Computed values

crystal & symmetry & system & functional & remark & result \\
\hline
W$_7$Te$_{12}$S$_{14}$ & P3, No. 143 & - & r²SCAN & - & density 6.17 g/cm³; energy above competing phases 41 meV/atom; cohesive energy 4.30 eV/atom \\
Ni$_6$Zn$_5$Sb$_2$ & R-3m, No. 166 & - & r²SCAN & - & volume 14.5 Å³ per atom \\
HoIrGe & Pnma, No. 62 & neutral vacant Ho site, Ho-rich & r²SCAN & - & defect formation energy 3.95 eV \\
CuCd$_3$InS$_5$ & P1, No. 1 & - & r²SCAN & - & density 4.76 g/cm³; energy above competing phases 13 meV/atom; cohesive energy 3.15 eV/atom \\
NaMg$_3$InTe$_5$ & P2$_1$3, No. 198 & - & GGA-PBEsol & - & calculated least direct gap 1.53 eV \\
Be$_4$GeN$_4$ & P4$_2$/nmc, No. 137 & - & HSE & - & calculated least direct gap 4.33 eV; calculated band gap with spin-orbit coupling 4.33 eV \\
LiZnCl$_3$ & R-3, No. 148 & (0001)-oriented surface & r²SCAN & - & ionization potential 8.40 eV \\
Ba$_3$NiTa$_2$O$_9$ & P-3m1, No. 164 & - & r2SCAN+U & - & calculated least direct gap 4.09 eV; calculated band gap with spin-orbit coupling 3.89 eV \\
LiRhZnGe & F-43m, No. 216 & - & r2SCAN+rVV10 & - & volume 13.3 Å³ per atom \\
KAl$_3$O$_5$ & P2$_1$2$_1$2$_1$, No. 19 & - & r²SCAN & - & energy of formation -3.06 eV per atom \\
BaMn$_3$Co$_8$Sn$_3$As$_2$ & P4/mmm, No. 123 & - & r²SCAN & the magnetic order is undecided & largest atomic moment 3.43 μB; magnetisation 0.00 T; size of the spin polarisation at Fermi level 0.00 %; lead of parallel spins over the best other order -2 meV per magnetic atom \\
Au$_2$GaGe$_3$As & Pmma, No. 51 & - & r²SCAN & - & volume 21.6 Å³ per atom \\